Within PBEsol, Al replacing Si at the Σ = 3 (112)[1-10] symmetrical tilt grain boundary in C1 (fluorite) CoSi2 (0.96 solute atoms per nm²) (remark: not checked against measurements) is found to have an E_seg (best site, relative to the matching site in bulk CoSi2, negative if bound) of -0.49 eV.